Computed values

compound  system  method  remark  result
5-layer stack of WS2 in AbA BcB CbC BaB AcA stacking  stacking listed bottom to top, anions in uppercase  DFT-LDA  not checked against measurements  separation of the closest atomic planes of layers 1 and 2 (numbered bottom to top) 2.938 Å; separation of the closest atomic planes of layers 2 and 3 (numbered bottom to top) 2.945 Å; separation of the closest atomic planes of layers 3 and 4 (numbered bottom to top) 2.945 Å; separation of the closest atomic planes of layers 4 and 5 (numbered bottom to top) 2.938 Å
5-layer stack of BN in Ab Bc Ca Ab Ca stacking  stacking listed bottom to top, anions in uppercase  r²SCAN+rVV10  -  separation of the closest atomic planes of layers 1 and 2 (numbered bottom to top) 3.277 Å; separation of the closest atomic planes of layers 2 and 3 (numbered bottom to top) 3.264 Å; separation of the closest atomic planes of layers 3 and 4 (numbered bottom to top) 3.264 Å; separation of the closest atomic planes of layers 4 and 5 (numbered bottom to top) 3.277 Å
4-layer WSe2 slab with the stacking sequence AbA-BaB-AbA-BaB  stacking listed bottom to top, anions in uppercase  rev-vdW-DF2  not checked against measurements  separation of the closest atomic planes of layers 1 and 2 (numbered bottom to top) 3.176 Å; separation of the closest atomic planes of layers 2 and 3 (numbered bottom to top) 3.177 Å; separation of the closest atomic planes of layers 3 and 4 (numbered bottom to top) 3.176 Å
a stack of WSe2, MoSe2 and WSe2 (bottom to top) in AbA BcB CaC stacking  sites lettered from the bottom, anions in capitals, strained to a common lattice  r²SCAN+rVV10  not checked against measurements  separation of the closest atomic planes of layers 1 and 2 (numbered bottom to top) 3.265 Å; separation of the closest atomic planes of layers 2 and 3 (numbered bottom to top) 3.271 Å
WS2/MoS2/WS2 van der Waals heterostructure with the stacking sequence AbA/BcB/AbA  atomic planes listed from the bottom, A/B/C for anions, layers strained to share one in-plane unit cell  optB86b-vdW  not checked against measurements  separation of the closest atomic planes of layers 1 and 2 (numbered bottom to top) 3.051 Å; separation of the closest atomic planes of layers 2 and 3 (numbered bottom to top) 3.051 Å
5-layer stack of MoS2 in AbA BcB CbC BcB CbC stacking  stacking listed bottom to top, anions in uppercase  optB86b-vdW  not checked against measurements  separation of the closest atomic planes of layers 1 and 2 (numbered bottom to top) 3.047 Å; separation of the closest atomic planes of layers 2 and 3 (numbered bottom to top) 3.057 Å; separation of the closest atomic planes of layers 3 and 4 (numbered bottom to top) 3.058 Å; separation of the closest atomic planes of layers 4 and 5 (numbered bottom to top) 3.058 Å
a 3-layer stack of GaS in AbbA BccB CbbC stacking  sites lettered from the bottom, anions in capitals  r²SCAN+rVV10  -  separation of the closest atomic planes of layers 1 and 2 (numbered bottom to top) 3.183 Å; separation of the closest atomic planes of layers 2 and 3 (numbered bottom to top) 3.207 Å
3-layer stack of MoSi2N4 in AbBcBbA BcCaCcB AbBcBbA stacking  stacking listed bottom to top, anions in uppercase  r²SCAN+rVV10  -  separation of the closest atomic planes of layers 1 and 2 (numbered bottom to top) 2.993 Å; separation of the closest atomic planes of layers 2 and 3 (numbered bottom to top) 2.993 Å
AbA/CaC/BcB/CbC-stacked 4-layer MoSe2  stacking listed bottom to top, anions in uppercase  rev-vdW-DF2  not checked against measurements  separation of the closest atomic planes of layers 1 and 2 (numbered bottom to top) 3.153 Å; separation of the closest atomic planes of layers 2 and 3 (numbered bottom to top) 3.155 Å; separation of the closest atomic planes of layers 3 and 4 (numbered bottom to top) 3.163 Å